{"formula": "magnesium cadmium hafnium oxide Mg3Cd3HfO8", "sg": "C2/m", "xc": "WC", "remark": "doubtful: it includes the strain energy of another functional's geometry", "mixing energy relative to Mg6HfO8 and Cd6HfO8 in the Fm-3m structure [meV per atom]": 58.68}